Simulation summary

Crystal, Space group, System, Theory, Result
BiTi2As(10-10) surface, "P63/mmc, no. 194", -, r2SCAN, r2SCAN-calculated chlorine adsorption energy ΔE_Cl -1.58 eV
Ti12Hf, "P63/m, no. 176", slab: large, r2SCAN, r2SCAN-calculated chlorine adsorption energy ΔE_Cl -3.05 eV; OH adsorption energy using the regularized-restored SCAN (r²SCAN) functional -2.99 eV; r2SCAN adsorption energy of Cl relative to that of OH -0.06 eV
Ga2Ti8C4Sb3(0001) surface, "R3m, no. 160", slab: large, r2SCAN, r2SCAN-calculated chlorine adsorption energy ΔE_Cl -1.13 eV; OH adsorption energy using the regularized-restored SCAN (r²SCAN) functional -2.09 eV; r2SCAN adsorption energy of Cl relative to that of OH 0.96 eV
Ni2Mg3Ge(111) surface, "Fd-3m, no. 227", slab: large, r2SCAN, r2SCAN-calculated chlorine adsorption energy ΔE_Cl -2.52 eV; OH adsorption energy using the regularized-restored SCAN (r²SCAN) functional -2.11 eV; r2SCAN adsorption energy of Cl relative to that of OH -0.42 eV